DFT results

Task: estimate the DD-r²SCAN result for Hg on Hf's site in monoclinic HfO2 (P21/c) (net spin 1 μB at charge +1 and 0 μB at charge 0) (remark: such values missed their lab check).
Answer: E_rel (q = +1, from the q = 0 geometry) 0.90 eV, Huang–Rhys factor for lattice relaxation after the charge-state change 0 → +1, evaluated in charge state +1 49, effective phonon frequency ħΩ for charge state +1 in the +1/0 configuration coordinate diagram 13 meV, E_rel (q = 0, from the q = +1 geometry) 1.31 eV, Huang–Rhys factor for lattice relaxation after the charge-state change +1 → 0, evaluated in charge state 0 72 and effective phonon frequency ħΩ for charge state 0 in the +1/0 configuration coordinate diagram 15 meV